First-principles data

crystal & symmetry & system & functional & remark & result \\
\hline
Nb4N3 & I4/mmm & Ga on Nb's site, the lowest of the inequivalent sites & r2SCAN & not checked against measurements & Ga impurity formation energy, referenced to bulk Ga and bulk Nb 2.69 eV \\
gaseous VCl3(NHtBu) & - & name: (tert-butylamido)trichlorovanadium & ωB97X-D3(BJ) & - & length of the shortest bond between central V and ligand Cl 2.150 Å; longest centre–ligand distance r$_{max}$(V–Cl) 2.162 Å; V-N internuclear distance 1.772 Å; minimum Cl-V-Cl angle 110 °; θ$_{max}$(Cl–V–Cl) 117 °; minimum Cl-V-N angle 103 ° \\